Relaxed structures from a DFT study of Ti(CH3C(CH3)O) adsorbed on Si/Ti-terminated C54-TiSi2(131) (axes a < b < c)

They can include metastable forms and reference structures, such as a clean host or a free molecule. Learned potentials proposed many of the starting structures, and made any amorphous part.

A slab (C3H6OSi48Ti25, net moment 0.3 μB), relaxed in rev-vdW-DF2 with the first 36 atoms held:
83
Lattice="11.2998 0 0 -0.3276 9.7828 0 0 0 25" pbc="T T F"
Ti 2.534 0.134 6.02
Si -0.004 1.211 6
Si 8.731 2.317 6.04
Ti 6.192 3.394 6.02
Si 3.653 4.472 6
Si 1.088 5.578 6.04
Ti 9.849 6.655 6.02
Si 7.311 7.733 6
Si 4.746 8.839 6.04
Si 6.667 0.95 6.575
Si 4.103 2.057 6.615
Ti 1.564 3.134 6.596
Si 10.325 4.211 6.575
Si 7.76 5.317 6.615
Ti 5.221 6.395 6.596
Si 2.682 7.472 6.575
Si 0.117 8.578 6.615
Ti 8.879 9.656 6.596
Si 4.083 0.167 8.302
Si 1.518 1.274 8.342
Ti 10.279 2.351 8.322
Si 7.74 3.428 8.302
Si 5.175 4.535 8.342
Ti 2.636 5.612 8.322
Si 0.098 6.689 8.302
Si 8.832 7.796 8.342
Ti 6.294 8.873 8.322
Si 8.189 1.013 8.918
Ti 5.651 2.09 8.898
Si 3.112 3.168 8.878
Si 0.547 4.274 8.918
Ti 9.308 5.351 8.898
Si 6.769 6.428 8.878
Si 4.204 7.535 8.918
Ti 1.666 8.612 8.898
Si 10.427 9.69 8.878
Si 5.62 0.236 10.642
Si 0.496 2.402 10.614
Si 4.17 5.646 10.621
Si 7.839 8.901 10.612
Ti 3.038 1.345 10.69
Si 9.243 3.523 10.684
Ti 6.698 4.586 10.689
Si 1.608 6.787 10.688
Ti 10.361 7.854 10.678
Ti 9.715 1.046 11.198
Si 7.22 2.135 11.172
Ti 2.092 4.307 11.233
Si 10.881 5.41 11.172
Ti 5.754 7.552 11.186
Si 3.248 8.682 11.205
Si 0.944 0.012 11.281
Si 4.605 3.253 11.307
Si 8.272 6.516 11.273
Ti 7.147 0.253 12.873
Si 4.741 1.203 12.877
Ti 10.775 3.551 12.886
Si 8.33 4.547 12.929
Ti 3.151 6.8 12.884
Si 0.691 7.823 12.907
Si 1.907 2.498 13.025
Si 5.641 5.748 12.99
Si 9.311 8.994 12.978
Ti 6.197 3.237 13.449
Ti 9.868 6.527 13.445
Si 11.175 1.083 13.476
Si 8.729 2.111 13.522
Si 1.066 5.395 13.491
Si 7.29 7.554 13.475
Si 4.845 8.537 13.538
Ti 2.55 0.037 13.618
Si 3.683 4.436 13.693
Ti 3.645 2.181 14.925
O 2.775 0.397 15.463
C 3.154 1.075 16.646
H 5.036 0.004 16.8
H 1.269 2.16 16.763
C 4.189 0.31 17.433
C 1.945 1.572 17.406
H 1.354 0.726 17.809
H 3.427 9.174 17.872
H 2.257 2.204 18.249
H 4.575 0.929 18.256

A slab (C3H6OSi48Ti25, net moment 0.3 μB), relaxed in rev-vdW-DF2 with the first 36 atoms held:
83
Lattice="11.2998 0 0 -0.3276 9.7828 0 0 0 25" pbc="T T F"
Ti 2.534 0.134 6.02
Si -0.004 1.211 6
Si 8.731 2.317 6.04
Ti 6.192 3.394 6.02
Si 3.653 4.472 6
Si 1.088 5.578 6.04
Ti 9.849 6.655 6.02
Si 7.311 7.733 6
Si 4.746 8.839 6.04
Si 6.667 0.95 6.575
Si 4.103 2.057 6.615
Ti 1.564 3.134 6.596
Si 10.325 4.211 6.575
Si 7.76 5.317 6.615
Ti 5.221 6.395 6.596
Si 2.682 7.472 6.575
Si 0.117 8.578 6.615
Ti 8.879 9.656 6.596
Si 4.083 0.167 8.302
Si 1.518 1.274 8.342
Ti 10.279 2.351 8.322
Si 7.74 3.428 8.302
Si 5.175 4.535 8.342
Ti 2.636 5.612 8.322
Si 0.098 6.689 8.302
Si 8.832 7.796 8.342
Ti 6.294 8.873 8.322
Si 8.189 1.013 8.918
Ti 5.651 2.09 8.898
Si 3.112 3.168 8.878
Si 0.547 4.274 8.918
Ti 9.308 5.351 8.898
Si 6.769 6.428 8.878
Si 4.204 7.535 8.918
Ti 1.666 8.612 8.898
Si 10.427 9.69 8.878
Si 0.513 2.385 10.621
Si 4.182 5.64 10.611
Si 1.635 6.758 10.642
Si 7.811 8.924 10.614
Si 5.586 0.262 10.684
Ti 3.04 1.325 10.689
Si 9.25 3.526 10.688
Ti 6.704 4.593 10.678
Ti 10.353 7.867 10.69
Ti 9.734 1.046 11.233
Si 7.224 2.149 11.172
Ti 2.097 4.291 11.186
Si 10.89 5.421 11.205
Ti 5.73 7.568 11.199
Si 3.235 8.656 11.172
Si 4.615 3.255 11.273
Si 8.259 6.534 11.281
Si 0.62 9.775 11.307
Ti 7.118 0.29 12.886
Si 4.673 1.286 12.929
Ti 10.793 3.538 12.884
Si 8.334 4.562 12.907
Ti 3.163 6.775 12.873
Si 0.757 7.725 12.877
Si 1.984 2.487 12.99
Si 5.654 5.733 12.978
Si 9.222 9.02 13.027
Ti 6.211 3.266 13.445
Ti 2.212 9.759 13.448
Si 8.709 2.134 13.491
Si 3.633 4.293 13.475
Si 1.189 5.275 13.537
Si 7.19 7.605 13.477
Si 4.744 8.633 13.522
Ti 9.866 6.558 13.619
Si 0.026 1.175 13.694
Ti 10.963 8.702 14.925
O 10.095 6.917 15.464
C 10.498 7.582 16.646
H 1.092 6.522 16.744
H 8.608 8.651 16.821
C 0.256 6.814 17.399
C 9.306 8.062 17.441
H -0.162 5.885 17.835
H 8.733 7.209 17.854
H 0.656 7.423 18.222
H 9.635 8.691 18.281

A slab (C3H6OSi48Ti25), relaxed in rev-vdW-DF2 with the first 36 atoms held:
83
Lattice="11.2998 0 0 -0.3276 9.7828 0 0 0 25" pbc="T T F"
Ti 2.534 0.134 6.02
Si -0.004 1.211 6
Si 8.731 2.317 6.04
Ti 6.192 3.394 6.02
Si 3.653 4.472 6
Si 1.088 5.578 6.04
Ti 9.849 6.655 6.02
Si 7.311 7.733 6
Si 4.746 8.839 6.04
Si 6.667 0.95 6.575
Si 4.103 2.057 6.615
Ti 1.564 3.134 6.596
Si 10.325 4.211 6.575
Si 7.76 5.317 6.615
Ti 5.221 6.395 6.596
Si 2.682 7.472 6.575
Si 0.117 8.578 6.615
Ti 8.879 9.656 6.596
Si 4.083 0.167 8.302
Si 1.518 1.274 8.342
Ti 10.279 2.351 8.322
Si 7.74 3.428 8.302
Si 5.175 4.535 8.342
Ti 2.636 5.612 8.322
Si 0.098 6.689 8.302
Si 8.832 7.796 8.342
Ti 6.294 8.873 8.322
Si 8.189 1.013 8.918
Ti 5.651 2.09 8.898
Si 3.112 3.168 8.878
Si 0.547 4.274 8.918
Ti 9.308 5.351 8.898
Si 6.769 6.428 8.878
Si 4.204 7.535 8.918
Ti 1.666 8.612 8.898
Si 10.427 9.69 8.878
Si 7.796 8.916 10.548
Si 0.504 2.391 10.615
Si 4.178 5.651 10.63
Ti 10.402 7.799 10.582
Si 5.585 0.271 10.694
Ti 3.026 1.332 10.706
Si 9.242 3.542 10.707
Ti 6.705 4.597 10.712
Si 1.629 6.758 10.672
Ti 9.718 1.075 11.188
Si 7.223 2.153 11.191
Ti 2.093 4.283 11.211
Si 10.899 5.387 11.214
Si 3.24 8.665 11.181
Si 4.609 3.257 11.281
Si 8.29 6.525 11.311
Ti 5.746 7.57 11.267
Si 0.589 9.781 11.292
Si 9.308 8.835 12.587
Si 0.715 7.767 12.83
Ti 7.136 0.253 12.874
Ti 10.78 3.513 12.896
Ti 3.139 6.779 12.894
Si 4.657 1.306 12.96
Si 1.919 2.459 13.01
Si 8.36 4.568 12.99
Si 5.651 5.707 13.027
Ti 2.191 9.774 13.436
Ti 6.221 3.256 13.46
Si 3.609 4.281 13.489
Si 1.127 5.308 13.547
Si 4.662 8.695 13.498
Si 11.152 0.959 13.578
Si 8.769 2.005 13.603
Ti 9.882 6.612 13.645
Si 7.177 7.597 13.582
Ti 8.876 9.013 14.909
O 9.858 7.302 15.46
H 7.673 6.095 16.371
C 9.05 7.737 16.537
H 10.257 9.524 16.923
C 8.191 6.671 17.151
C 9.855 8.628 17.455
H 8.796 5.97 17.759
H 7.431 7.119 17.808
H 10.746 8.112 17.859
H 9.236 8.987 18.289

A slab (C3H6OSi48Ti25, net moment 0.5 μB), relaxed in rev-vdW-DF2 with the first 36 atoms held:
83
Lattice="11.2998 0 0 -0.3276 9.7828 0 0 0 25" pbc="T T F"
Ti 2.534 0.134 6.02
Si -0.004 1.211 6
Si 8.731 2.317 6.04
Ti 6.192 3.394 6.02
Si 3.653 4.472 6
Si 1.088 5.578 6.04
Ti 9.849 6.655 6.02
Si 7.311 7.733 6
Si 4.746 8.839 6.04
Si 6.667 0.95 6.575
Si 4.103 2.057 6.615
Ti 1.564 3.134 6.596
Si 10.325 4.211 6.575
Si 7.76 5.317 6.615
Ti 5.221 6.395 6.596
Si 2.682 7.472 6.575
Si 0.117 8.578 6.615
Ti 8.879 9.656 6.596
Si 4.083 0.167 8.302
Si 1.518 1.274 8.342
Ti 10.279 2.351 8.322
Si 7.74 3.428 8.302
Si 5.175 4.535 8.342
Ti 2.636 5.612 8.322
Si 0.098 6.689 8.302
Si 8.832 7.796 8.342
Ti 6.294 8.873 8.322
Si 8.189 1.013 8.918
Ti 5.651 2.09 8.898
Si 3.112 3.168 8.878
Si 0.547 4.274 8.918
Ti 9.308 5.351 8.898
Si 6.769 6.428 8.878
Si 4.204 7.535 8.918
Ti 1.666 8.612 8.898
Si 10.427 9.69 8.878
Si 5.622 0.235 10.636
Si 0.501 2.397 10.625
Si 4.17 5.654 10.628
Si 7.833 8.896 10.603
Ti 3.042 1.35 10.714
Si 9.246 3.517 10.681
Ti 6.706 4.588 10.671
Si 1.609 6.786 10.691
Ti 10.359 7.851 10.681
Ti 9.724 1.035 11.191
Si 7.223 2.137 11.192
Ti 2.087 4.302 11.229
Si 10.881 5.403 11.173
Ti 5.744 7.561 11.221
Si 3.247 8.685 11.185
Si 0.945 0.008 11.277
Si 4.624 3.262 11.288
Si 8.262 6.52 11.282
Ti 7.146 0.236 12.857
Si 4.727 1.235 12.85
Ti 10.761 3.532 12.892
Si 8.329 4.52 12.873
Ti 3.142 6.834 12.894
Si 0.684 7.824 12.941
Si 5.635 5.727 12.996
Si 9.279 8.989 12.968
Si 1.909 2.495 13.086
Ti 2.555 0.045 13.449
Ti 9.85 6.519 13.447
Si 11.228 1.046 13.475
Si 8.761 2.04 13.515
Si 3.547 4.427 13.538
Si 1.035 5.407 13.49
Si 7.279 7.548 13.496
Ti 6.191 3.227 13.635
Si 4.786 8.626 13.583
Ti 3.912 2.385 14.948
O 5.779 2.966 15.476
H 5.901 0.517 16.514
C 5.125 2.542 16.665
H 4.385 4.543 17.093
C 5.779 1.318 17.26
C 4.886 3.703 17.602
H 6.785 1.557 17.657
H 5.84 4.087 18.012
H 5.171 0.928 18.088
H 4.257 3.386 18.447

A slab (C3H6OSi48Ti25, net moment 0.6 μB), relaxed in rev-vdW-DF2 with the first 36 atoms held:
83
Lattice="11.2998 0 0 -0.3276 9.7828 0 0 0 25" pbc="T T F"
Ti 2.534 0.134 6.02
Si -0.004 1.211 6
Si 8.731 2.317 6.04
Ti 6.192 3.394 6.02
Si 3.653 4.472 6
Si 1.088 5.578 6.04
Ti 9.849 6.655 6.02
Si 7.311 7.733 6
Si 4.746 8.839 6.04
Si 6.667 0.95 6.575
Si 4.103 2.057 6.615
Ti 1.564 3.134 6.596
Si 10.325 4.211 6.575
Si 7.76 5.317 6.615
Ti 5.221 6.395 6.596
Si 2.682 7.472 6.575
Si 0.117 8.578 6.615
Ti 8.879 9.656 6.596
Si 4.083 0.167 8.302
Si 1.518 1.274 8.342
Ti 10.279 2.351 8.322
Si 7.74 3.428 8.302
Si 5.175 4.535 8.342
Ti 2.636 5.612 8.322
Si 0.098 6.689 8.302
Si 8.832 7.796 8.342
Ti 6.294 8.873 8.322
Si 8.189 1.013 8.918
Ti 5.651 2.09 8.898
Si 3.112 3.168 8.878
Si 0.547 4.274 8.918
Ti 9.308 5.351 8.898
Si 6.769 6.428 8.878
Si 4.204 7.535 8.918
Ti 1.666 8.612 8.898
Si 10.427 9.69 8.878
Si 0.515 2.389 10.623
Si 4.176 5.638 10.603
Si 1.637 6.76 10.642
Si 7.818 8.919 10.624
Si 5.581 0.258 10.68
Ti 3.047 1.328 10.673
Si 9.251 3.525 10.687
Ti 6.702 4.592 10.678
Ti 10.359 7.874 10.716
Ti 9.732 1.044 11.224
Si 7.224 2.142 11.166
Ti 2.09 4.298 11.208
Si 10.892 5.426 11.188
Ti 5.737 7.558 11.187
Si 3.219 8.664 11.204
Si 0.962 0.003 11.338
Si 4.604 3.261 11.279
Si 8.261 6.532 11.279
Ti 7.108 0.279 12.881
Si 4.671 1.261 12.866
Ti 10.781 3.563 12.883
Si 8.329 4.556 12.929
Ti 3.166 6.756 12.862
Si 0.759 7.725 12.868
Si 1.973 2.47 12.98
Si 5.625 5.729 12.964
Si 9.224 9.025 13.083
Ti 6.198 3.255 13.44
Si 8.691 2.138 13.486
Si 3.624 4.277 13.503
Ti 9.865 6.56 13.455
Si 7.237 7.58 13.477
Si 4.783 8.58 13.486
Si 11.232 1.184 13.591
Si 1.14 5.332 13.57
Ti 2.196 9.744 13.68
Ti -0.117 8.883 14.948
H 3.469 1.023 15.148
C 1.833 9.158 15.993
C 2.923 0.677 16.09
H 3.615 7.899 16.059
H 2.089 6.996 16.176
H 2.256 1.506 16.358
C 2.595 7.929 16.468
O 0.564 9.213 16.605
H 3.762 0.614 16.805
H 2.656 7.952 17.572
